Computed values

## gas-phase formation of BHBr$_{2}$ and SiHBrCl$_{2}$ from BBr$_{3}$ and SiH$_{2}$Cl$_{2}$ via ligand exchange
ωB97X-D3(BJ) results
ΔS$_{r}$(T = 298 K, P = 1 bar): 14.9 J/(mol K)
ΔZPE of reaction: 2.5 kJ mol⁻¹

## the reaction Co(tmeda)Cl2* → Co(CH3N(CH3)CH2CHN(CH3)CH3)Cl2* + H* on Si-terminated CoSi2(111) precovered with 5.4 CH3 per nm², 1.49 nm² cell, tmeda: tetramethylethylenediamine
rev-vdW-DF2 results
remark: this method missed its lab check on clean surfaces' barriers; the surface itself rearranges; any barrier to entering the layer is left out; only an estimate, as no saddle converged
E$_{TS}$ relative to the gas-phase reactant: -1.08 eV

## Si$_{2}$N$_{2}$O (Cmc2$_{1}$, no. 36), complex formed by a substitutional phosphorus impurity at the silicon site and a substitutional phosphorus impurity at the silicon site, charge +1, spin 1/2, about C1 symmetry, nucleus: O with 1 P at 1.50 Å, 2.22 Å from the atom with the most spin
PBEsol on HSE06 geometries results
remark: this charge is never the stable one
¹⁷O isotropic hyperfine coupling constant: -213 MHz
anisotropic part b of the ¹⁷O hyperfine interaction (A∥ = a$_{iso}$ + 2b): -23.8 MHz
eQV_zz/h at the ¹⁷O nucleus: -4.61 MHz
Voronoi spin population of the atom: 0.172 electrons

## α-cristobalite SiO2(101) with 4.9 single silanols per nm², band of the O-H stretch of weakly hydrogen-bonded OH bonded to Si (the higher in wavenumber of 2 such; one mode per cell) at the reacting site before the step O-HfBr3* + H → O-HfBr2* + HBr (earlier: HfBr4 binds at O-H and loses Br as HBr), 1.6 nm² cell
r2SCAN+rVV10 results
remark: not checked against measurements
I$_{IR}$ per cell (E ⊥ surface): 93 km/mol